Computed values

Crystal & Symmetry & Functional & Remark & Highest Γ-point phonon frequency [1/cm] \\
\hline
Ba$_{2}$Cu$_{2}$S$_{3}$ & C2/m & r²SCAN+rVV10 & without LO-TO splitting & 323 \\
CaAgInF$_{6}$ & P4$_{2}$nm & r2SCAN & without LO-TO splitting & 527 \\
Be3(PO4)2·2H2O & C2/c & r2SCAN & without LO-TO splitting & 3669 \\
ZrVO4 & I41/a & r²SCAN+U & without LO-TO splitting & 783 \\
FeB-type YNi & Pnma & r2SCAN & without LO-TO splitting & 185 \\
NaZr$_{2}$(PO$_{4}$)$_{3}$ & R$\bar{3}$c & r2SCAN & without LO-TO splitting & 1210 \\
CsRb$_{2}$PdF$_{5}$ & P4/mbm & r2SCAN & without LO-TO splitting & 536 \\
BaO$_{3}$ & Aea2 & r2SCAN & without LO-TO splitting & 916 \\
IrAsP & P2$_{1}$/c & r2SCAN & without LO-TO splitting & 496 \\
WO(P$_{2}$O$_{7}$) & C2/m & r²SCAN+rVV10 & without LO-TO splitting & 1309 \\
La2CuPdO6 & P21/c & PBEsol+U & without LO-TO splitting & 593 \\
Ti5Te4 & I4/m & r2SCAN & without LO-TO splitting & 276 \\
L21 Pd$_{2}$HfAl & - & r2SCAN & without LO-TO splitting & 238 \\
SrZn(SeO$_{4}$)$_{2}$ & R$\bar{3}$ & r2SCAN & without LO-TO splitting & 895 \\
CuNiRhF$_{6}$ & P4$_{2}$nm & r²SCAN+U & has imaginary modes; without LO-TO splitting & 504 \\
HoCr$_{6}$Ge$_{6}$ & Amm2 & r2SCAN & without LO-TO splitting & 327 \\
Ba$_{4}$Mn$_{3}$HfO$_{12}$ & R$\bar{3}$m & r²SCAN+U & without LO-TO splitting & 797 \\
FePdOTe & P4/nmm & r2SCAN & without LO-TO splitting & 533 \\
Ba2Cu2ThSe5 & C2/m & r²SCAN+rVV10 & without LO-TO splitting & 216 \\
Ruddlesden–Popper Sr$_{3}$Ru$_{2}$O$_{7}$ & I4/mmm & r2SCAN & has imaginary modes; without LO-TO splitting & 616 \\
PaS$_{2}$I & Pmmn & r²SCAN+rVV10 & without LO-TO splitting & 331 \\
Ca$_{3}$MgMnO$_{6}$ & R$\bar{3}$c & r²SCAN+U & without LO-TO splitting & 676 \\
Co$_{3}$GeSi$_{2}$ & P6/mmm & r2SCAN & has imaginary modes; without LO-TO splitting & 443 \\
Ca$_{2}$NbWO$_{6}$ & P2$_{1}$/c & r²SCAN+U & without LO-TO splitting & 752 \\